L12 AgAu3 by MACE-MPA-0 (machine-learned potential) → shear modulus (Hill average) 23.45 GPa, Young's modulus (Hill average) 65.96 GPa, energy of mixing from Ag and Au in the Fm-3m structure -41.19 meV/atom
PbGa2GeTe2 (C2/m) by r²SCAN+D3(BJ) → mean spacing of the layers 11.89 Å
SrSnO3 (Imma), Cl substituting for O (Cl_O) (3-fold site), sublattice concentration 1/24 by r2SCAN → substitution energy 3.8 eV
ScCl3, Te substituting for Cl (Te_Cl) in a sheet, sublattice concentration 1/24 by HSE06 → calculated gap between filled and empty levels 1.954 eV, net spin moment of the cell 1 μB, largest spin moment on one atom 0.505 μB
Sb4Se3Te3 (Cm), two-dimensional crystal, number of layers: 1 by HSE06+D3(BJ) (remark: doubtful) → ionization energy 5.7 eV
BiPd (11-20) surface (P63/mmc), film thickness 6.4 Å by PBEsol → surface energy 0.9 J/m2
Ti2CO (10-10) surface (R-3m), film thickness 3.5 Å by PBEsol → surface energy 2.6 J/m2
Fe3PtNi2 (Cmmm) by SevenNet-0 (machine-learned potential) → volume 12 Å³/atom
ThCN (C2/m), Ba substituting for Th, 1 in 8 by AM05 (remark: doubtful: the moment doesn't fit the electron count, so bands are partly filled on this k-mesh) → net spin moment of the cell 1.529 μB, largest spin moment on one atom 0.136 μB
rocksalt ZrN (110) surface, film thickness 6.5 Å by rev-vdW-DF2 → work function 3.3 eV; vs measured: ZrN (Fm-3m): work function 3.9 eV
LuIn2GaO6 (R3) by HSEsol → calculated widest gap near the Fermi level 3.358 eV, calculated gap between filled and empty levels 3.358 eV
Ni5CuAl6 (010) surface (Cmmm), film thickness 6.1 Å by SevenNet-l3i5 (machine-learned potential) → surface energy 1.5 J/m2